Calculated properties

formula, case, theory, remark, upper edge of the ALD window within the scanned range of 50 to 400 °C [°C]
"thermal ALD of Ir on Ir(211) from Ir(EtCp)(cod), then O2", "doses: 10 Pa for 2 s then 100 Pa for 10 s, with 5 s purges, cod: 1,5-cyclooctadiene", a mean-field microkinetic model on r2SCAN+rVV10//rev-vdW-DF2 (worse than guessing on published processes), "this model missed its lab check; every site acts as a step edge in the model; the precursor already loosens a ligand as it lands; the model has no sink for the precursor's carbon, so any that stays limits growth; no sign that the precursor is stable; crowding rests on a rough rule", 400